Formula  Symmetry  Case  Functional  Remark  Result
splitting of a free NCl3 molecule into neutral NCl2 and Cl fragments  -  -  r2SCAN-D4//ωB97X-D3(BJ)  not checked against measurements  energy required to break the bond at T = 0 K 1.29 eV
a-In–Ga–Zn–O with cation ratio In:Ga:Zn = 1:1:2  -  Ga atom (bonded to 4 O; 2.68 Å from the defect) at an O vacancy holding one H (charge +1; as H on metal; the missing O was bonded to 1 In, 1 Ga and 2 Zn; nearest metals In at 2.0 Å, Zn at 2.3 Å, Zn at 2.4 Å, Ga at 2.7 Å and Zn at 3.5 Å)  HSE06 on r2SCAN geometries  such values missed their lab check; a learned potential made the glass; includes a lasting rearrangement of the glass  gallium-71 quadrupolar coupling C_Q 26.0 MHz
anatase-type TiO2 with Ti-site co-doping by 4 Sc and 4 Sb per 8 formula units  -  lowest-energy configuration in the search, zero-stress geometry, symmetry I-4m2, a ≤ b along the parent anatase axes, single-domain crystal at constant strain, 0 K  r2SCAN+rVV10 with PBEsol's Born charges and ε∞  this method missed its lab check  large-signal permittivity along b over ±1 MV/cm 10.6; b-axis polarization induced by an electric field of 1 MV/cm 0.85 μC cm⁻²; energy-storage density W at E = 1 MV/cm (E ∥ b) 0.42 J/cm³
gaseous PbOCl  -  name: chlorooxolead  binary-encounter-Bethe (BEB) theory on Hartree-Fock orbitals with an ωB97M-V threshold  not checked against measurements; too low, as an outer core shell is left out  electron-impact ionisation rate coefficient for Maxwellian electrons at kT = 2 eV 1.8e-16 m³/s; electron-impact ionisation rate coefficient for Maxwellian electrons at kT = 3 eV 1.7e-15 m³/s; electron-impact ionisation rate coefficient for Maxwellian electrons at kT = 5 eV 1.1e-14 m³/s; electron-impact ionisation rate coefficient for Maxwellian electrons at kT = 10 eV 5.9e-14 m³/s
CdS (cadmium sulfide)  P6_3mc  1/3[-12-10](10-10) slip, interplanar spacing at the slip plane 2.42 Å, 3% tensile strain normal to the slip plane, work against the constant normal stress included  r²SCAN  not checked against measurements  unstable stacking fault energy γ_usf with relaxation only normal to the slip plane 560 mJ/m²; fraction of the full slip at which the generalized stacking fault energy peaks, relaxed only along the normal 0.5; theoretical shear strength from the maximum slope of the γ-surface slip path, with relaxation only perpendicular to the slip plane 4.50 GPa
H-passivated Si(100)-2×1 with each dimer atom bonded to one H  -  reaction Mo(C6H6)2 → Mo(C6H6)* + C6H6, A = 1.18 nm², P = 10 Pa  transition-state theory on optB88-vdW//r2SCAN+rVV10  not checked against measurements; other bonds change too  EA (Arrhenius) for volatile product desorption at 250 °C 0.39 eV; log10[k_des(product) (s⁻¹)] at 250 °C 11.3
gaseous TiF4(NCMe)  -  name: (acetonitrile)tetrafluorotitanium  ωB97M-V without VV10//ωB97X-D3(BJ)  not checked against measurements  isotropic static electronic polarizability 9.48 Å³
aqueous conversion of [Ta(SO4)(OH)3(H2O)2] (distorted octahedral, singlet, ligand bound by 1 sulfuryl O) to [Ta(SO4)(OH)3(H2O)] (octahedral, singlet, ligand bound by 2 sulfuryl O)  -  balanced by liquid water; ligand, in any protonation state: sulfate  PBE0-D3(BJ)/SMD//B3LYP-D4 with no outer waters  not checked against measurements  standard Gibbs energy change at 25 °C 8.1 kJ mol⁻¹
excess chlorine atom in a-Ta36Si14N50  -  average over simulation cells  r²SCAN  not checked against measurements; a most stable site has a host atom moved to another place, and a lower one may have been missed; the glass itself settled at a site, which makes this unsure; a learned potential made the glass  zero-point correction to the solution energy at the most stable site (from Cl2 gas) 0.03 eV
the aqueous cleavage of the Si-N bond of Si(NH2)3-NHSiH3 (a cluster model of silicon nitride) by water (helped by H2SO4)  -  3 further explicit waters, etchant at 1 mol/L, its parts already together, associative path  LC-ωPBE-D3(BJ)/SMD//B3LYP-D4  this method missed its lab check  relative Gibbs energy of TS4 (Si-O bond forming, 25 °C, separated reactants = 0) -73.1 kJ mol⁻¹; Gibbs free energy change from the separated reactants to the fourth intermediate (an adduct) at 25 °C -111.9 kJ mol⁻¹; ΔG(INT5, adduct) at 25 °C relative to separated reactants -122.1 kJ mol⁻¹; Gibbs free energy of intermediate 6 (adduct) relative to the separated reactants at 25 °C -148.3 kJ mol⁻¹; Gibbs energy of the seventh transition state relative to the separated reactants (Si-N breaks, 25 °C) -109.8 kJ/mol; G(product complex) − G(separated reactants) at 25 °C -135.9 kJ mol⁻¹
reaction cyclo[C(CC)CCCHCHCH]* → cyclo[C(C)CCCHCHCH]* + C* on Ru(10-15)  -  -  optB88-vdW//rev-vdW-DF2  not checked against measurements  reaction energy E_rxn, non-interacting separate adsorbates 0.01 eV
the reaction Mo((CH3)3CN)2* + O* → Mo(CH3C(CH2)(CH3)N)((CH3)3CN)* + OH* on Mo(110)  -  -  rev-vdW-DF2  this method missed its lab check; a ligand is bound by another atom than usual  activation barrier from reactants adsorbed at infinite separation 1.35 eV